| Crystal | Space group | Case | Method | Result |
|---|---|---|---|---|
| Au2TeO3 | Pma2 | in the unit cell of Ag2TeO3 | rev-vdW-DF2 | mean nearest-neighbour distance 2.047 Å; mean Au-site bond distance (CN = 6) 2.601 Å |
| BaCaPd4P4 | I4/mmm | - | PET-OMAD-S (machine-learned potential) | K0 107 GPa |